{"compound": "cubic ZrRuIrAl", "space_group": "F-43m", "system": "99Ru Mössbauer resonance", "method": "r²SCAN", "Ru isomer shift relative to Ru metal [mm/s]": -0.43, "Mössbauer quadrupole coupling of ruthenium [mm/s]": 0.00}
{"compound": "cubic TiTaMoRh", "space_group": "F-43m", "method": "r²SCAN", "volume-normalised absorption cross-section of a small spherical particle in water over 400–700 nm [μm²/μm³]": 7.5, "volume-normalised absorption cross-section of a small spherical particle in water over 700–1350 nm [μm²/μm³]": 3.0}
{"compound": "monoclinic NH₄NiGa₂(PO₄)₃·2H₂O", "space_group": "C2/c", "method": "HSE", "calculated smallest valence-to-conduction band separation at the same k-point [eV]": 6.04}
{"compound": "monoclinic Zn₃GeTe₂F₆", "space_group": "C2", "method": "r²SCAN", "energy separation between the two highest valence bands [eV]": 0.14}
{"compound": "La2MnSnSe5", "space_group": "Cmc21", "method": "r2SCAN+rVV10", "occupied Sn 5s band centre relative to the VBM [eV]": -5.69, "Sn 5p PDOS per atom integrated over occupied states": 1.8, "Se 4p PDOS per atom integrated over occupied states": 4.6, "occupied Se 4p band centre relative to the VBM [eV]": -2.82}
{"compound": "orthorhombic NbVMn₂", "space_group": "Pmma", "method": "r²SCAN", "bare plasma frequency ω_pl [eV]": 5.04, "√⟨v_F²⟩ [×10⁵ m/s]": 4.53, "figure of merit ρ_0λ [×10⁻¹⁶ Ω m²]": 9.40, "plasma frequency along the direction where it is lowest [eV]": 4.36, "plasma frequency along the direction where it is highest [eV]": 5.47, "resistivity–mean free path product along the best axis [×10⁻¹⁶ Ω m²]": 7.87}
{"compound": "L10 TiAl", "method": "r²SCAN", "interband ε_2 at 3 eV": 13, "interband ε_2 at 5 eV": 11}
{"compound": "hexagonal Zn₂Ti₃O₈", "space_group": "P6₃mc", "method": "r²SCAN", "average Bader charge of Zn [e]": 1.40, "average Bader charge of Ti [e]": 2.32, "average Bader charge of O [e]": -1.22}
{"compound": "triclinic C₁₆H₂₂CdN₄O₈", "space_group": "P-1", "method": "r2SCAN+rVV10", "modulus of rigidity (G) [GPa]": 9.1, "modulus of elasticity [GPa]": 24.3, "Poisson's ratio (μ)": 0.34, "density [g/cm3]": 1.82, "bulk modulus [GPa]": 23.2, "universal anisotropy index (5G_V/G_R + K_V/K_R − 6)": 4.6}
{"compound": "monoclinic Mn₂Zn₅", "space_group": "C2/c", "method": "r²SCAN", "remark": "metallic, and in good metals electrons carry most of the heat", "bulk-to-shear modulus ratio": 2.06, "longitudinal sound velocity v_L [km/s]": 4.51, "shear wave velocity [km/s]": 2.45, "Debye velocity [km/s]": 2.73, "characteristic Debye temperature Θ [K]": 336, "minimum lattice contribution to the thermal conductivity [W m⁻¹ K⁻¹]": 0.90}
{"compound": "orthorhombic Ca₃LaP₂N", "space_group": "Immm", "method": "r2SCAN shifted to the HSE06 gap", "long-wavelength limit of the optical refractive index n_∞": 2.70, "electronic dielectric constant": 7.31, "refractive index at 589 nm": 3.12, "optical birefringence (λ → ∞)": 0.190, "refractive-index anisotropy at 589 nm": 0.448, "photon energy hν at the 1 per micron onset of direct absorption [eV]": 2.18}
{"compound": "hexagonal UIr₃B₂", "space_group": "P6/mmm", "method": "r²SCAN", "lightness in the CIE L*a*b* color space": 80, "CIE 1976 a* coordinate": 1, "b*": 2, "C* (CIELAB color)": 2}
{"compound": "orthorhombic ordered Ba₀.₅Ca₀.₅Cu₅", "space_group": "Pmmm", "method": "r²SCAN", "average Bader volume of Ba [Å3]": 23.3, "average Bader volume of Ca [Å3]": 13.2, "average Bader volume of Cu [Å3]": 15.1}
{"compound": "monoclinic Sr₂CrSbO₆", "space_group": "P2₁/c", "method": "r2SCAN+U", "Cr 3d PDOS per atom integrated over occupied states": 4.1, "occupied Cr 3d band centre relative to the VBM [eV]": -2.29, "Sb 5s PDOS per atom integrated over occupied states": 0.6, "occupied Sb 5s band centre relative to the VBM [eV]": -8.67, "Sb 5p PDOS per atom integrated over occupied states": 1.0, "occupied Sb 5p band centre relative to the VBM [eV]": -5.48}
{"compound": "tetragonal LaGaGe₂", "space_group": "P4/mmm", "method": "r²SCAN", "(ρλ)_max (worst transport axis) [×10⁻¹⁶ Ω m²]": 12.8}
{"compound": "monoclinic CsAuS₃", "space_group": "C2/c", "method": "HSE", "calculated smallest valence-to-conduction band separation at the same k-point [eV]": 3.01, "calculated E_g^SOC [eV]": 2.88, "calculated lowest direct bandgap including spin-orbit interaction [eV]": 2.97}